r2SCAN+rVV10 predicts that the etch step (*Si)2(*SiF)SiF + HF(g) → (*Si)2SiF2 + *SiHF (HF breaking the Si-Si dimer bond; doped with As; As in place of a subsurface Si, two bonds from the site) on Si(100)-(2×1):F with one F per dimer atom (cell area 1.18 nm²) (remark: a state is metallic, and so sensitive to the k-mesh) has a dipole change Δμ per cell along the outward surface normal (TS minus starting surface) of 0.18 e Å, a Hirshfeld partial charge on the reacting fluorine in the transition state of -0.05 e and a Hirshfeld partial charge on the reacting hydrogen in the transition state of 0.12 e.
r2SCAN+rVV10 predicts that the etch step (*O)2SiF2 + Cl2(g) → (*O)SiClF2 + *OCl (Cl2 breaking the Si-O back bond) on hydroxylated (0001) surface of α-quartz SiO$_2$ with 9.7 geminal Si-OH groups per nm² (cell area 1.44 nm²) (remark: a ligand bridges two atoms, which the equation doesn't show) has a change in outward dipole moment per cell from the initial surface to the adsorbed products of 0.05 e Å.